Calculated properties

At the r2SCAN ΔSCF level, a Zr atom (bonded to 4 O at 1.99 to 2.34 Å and 1 N at 2.11 Å; bonded to the added N; 2.3 Å into the orthorhombic Hf0.5Zr0.5O2 from the electrode's outer plane that the polarization points away from) at N on O's site (1.8 Å into the orthorhombic Hf0.5Zr0.5O2 from the electrode's outer plane that the polarization points away from) in a stack of orthorhombic Hf0.5Zr0.5O2 film between (001)-oriented tungsten electrodes (remark: atoms' shifts narrowly missed their lab check; one small model of the interface; without the defect, a final state screened by an electron from the metal, up to 1 eV under the poorly screened one; a final state screened by an electron from the metal, up to 1 eV under the poorly screened one) shows a core-level Zr 3d binding-energy shift (relative to the same atom without the defect) of 0.46 eV.

According to RPBE//rev-vdW-DF2, adsorbed N2 on chd-precovered (1.9 nm⁻²) Ru(0001) (1.59 nm² cell, chd: 1,3-cyclohexadiene) (remark: the same calculation in rev-vdW-DF2 missed its lab check on clean surfaces) has an adsorption energy (negative if bound) of -0.19 eV.

According to r2SCAN with semicore states, an In atom (bonded to 6 O at 2.11 to 2.22 Å) in amorphous multicomponent oxide with In, Ga and Zn cations in a mole ratio of 1:2:1 (defect-free, quenched sample 8) (remark: such values missed their lab check, which had only other elements; a learned potential made the glass) has a quadrupole coupling C_Q of ¹¹⁵In of -89 MHz.

According to harmonic transition-state theory on RPBE//rev-vdW-DF2, the reaction CCHC* → CHC* + C* on Rh(111) precovered with 4.0 C per nm² (1.01 nm² cell) (remark: the layer rearranges into a higher form than its reference, and a lower one may exist) has a log10 of the forward rate constant in s⁻¹ (200 °C) of -1.5, a log10 of the forward rate constant in s⁻¹ (300 °C) of 1.2, a log10 of the forward rate constant in s⁻¹ (400 °C) of 3.1 and a log10 of the backward rate constant in s⁻¹ (300 °C, per site at unit coverages) of 5.7.

At the ωB97M-V/SMD//B3LYP-D4 with no outer waters level, the aqueous equilibrium [NbO(C2H3O2)(OH)2(H2O)2] + C2H4O2 ⇌ [NbO(C2H3O2)(C2H4O2)(OH)2(H2O)] + H2O (ligand, in any protonation state: acetate) (remark: not checked against measurements, and ωB97M-V/SMD's mean absolute error on binding constants is 9.3 log units) shows a log10 of the equilibrium constant at 25 °C of -1.3 and a standard Gibbs energy of reaction at 25 °C of 7.2 kJ/mol.

According to RPBE on rescaled r2SCAN geometries, a suspended (110)-oriented film, 0.99 nm in thickness, of CuAl2 (space group I4/mcm, No. 140) (9 atomic layers, both faces Al-terminated and cut 1.35 Å above the next Al layer, with 4.9 Cl atoms/nm² adsorbed in an ordered layer on the top face, 300 K, current along [1-1-1]) (remark: not checked against measurements) has a ballistic conductance per width of 7.22 G₀/nm, a ballistic conductance per cross-sectional area of 0.554 ×10¹⁵ S/m², a ratio to the bulk's ballistic conductance per area of 0.570, a ratio to the bulk's conductivity (at the same constant relaxation time) of 0.375 and a ratio to the clean film's ballistic conductance (along the same crystal direction) of 0.574.

At the r2SCAN ΔSCF on r2SCAN+rVV10 geometries level, a Hf atom (in C9H24HfN3; bonded to 3 N, and to 2 O of the surface) of reacted Hf(NEtMe)4 (split into C9H24HfN3 (on Mo and O) and C3H8N (on Mo)) on half-monolayer (2×1) phase of O in triply coordinated sites on Mo(110) (coverage 0.55 per nm²) (remark: its lab check passed, but had no case like this; its calibration, in a metal, may not carry over; other products may be lower; less sure for a transition metal in a compound) shows a core-level Hf 4f7/2 binding energy (from the Fermi level, calibrated to one measured line) of 15.61 eV.

According to HISS, Si on Hf's site near the interface of HfO2/SiO2 on Si(001) (0.2 Å into the amorphous SiO2 from interface 3, the second interface of SiO2 with HfO2, at a site bonded to 6 O) (remark: one site in one model; shallow levels aren't counted) has a stable charge across the gap of Si of 0.00 e.